[optB88-vdW] Re₃Se₄Cl (space group P1̄): calculated direct band gap = 1.226 eV